With r2SCAN+rVV10, we obtain for Co3PtNi3(0001) [P6_3/m] (d_slab = 10.2 Å) a density of states within about 0.2 eV of the Fermi level of 0.988 states/eV per atom, a spin polarisation near the Fermi level of -67.35 % and a largest spin moment on one atom of 2.123 μB.
Calculations on Ti5NbCo6(010) [Immm] (d_slab = 9.7 Å) with HSE06 yield a work function of 3.9 eV.
Calculations on neutral Mn_Ni (next to 8 Fe and 4 Ni) in MnFe3Ni4 [P2/m] (periodic cell with 32 atoms) with PBEsol (remark: doubtful) yield a density of states within about 0.4 eV of the Fermi level of 1.061 states/eV per atom, a spin polarisation near the Fermi level of 7.19 %, a net spin moment of the cell of 42.2 μB and a largest spin moment on one atom of 2.531 μB.
With HSEsol, we obtain for Cs4H2FBr [Pmmm] (remark: doubtful) a hole mass (harmonic mean over directions) of 0.851 m_e.
Calculations on Ba2SrCaTi4O12 [I4mm] with PBEsol yield a highest zone-centre vibration of the computed cell of 814.4 cm⁻¹.
With PET-OMat-S (machine-learned potential), we obtain for IrNi5Zn4 [P4/mmm] a volume of 12 Å³ per atom.
Calculations on neutral H_i in Sc2PAs [P4/mmm] (32-atom supercell, referenced to the pure elements) with HSE06 (remark: doubtful: it includes the strain energy of another functional's geometry) yield a defect formation energy of 0.8 eV.
Calculations on PtGaGe(110) [F-43m] (d_slab = 8.4 Å) with optB86b-vdW yield a work function of 4.9 eV.
With LDA, we obtain for TaNb2Ru5(100) [Pbam] (d_slab = 13.5 Å) a work function of 4.1 eV.
With PBEsol, we obtain for HfPdCu [P4/mmm] a bulk modulus of 169 GPa.
Calculations on NbAu4Ag(110) [P4/mmm] (d_slab = 4.1 Å) with LDA yield a work function of 5.1 eV.
With BEEF-vdW, we obtain for BaSrAg2AsSb [Imm2] (remark: doubtful: it includes the strain energy of another functional's geometry) an energy of formation of -0.8 eV per atom.